Calculated properties

formula & symmetry & method & refractive index at 589 nm (E ⊥ c) & refractive index along the c axis at 589 nm \\
\hline
C$_{9}$H$_{21}$ClF$_{3}$N$_{3}$Si & R3c & r2SCAN+rVV10 shifted to the HSE06 gap & 1.60 & 1.59 \\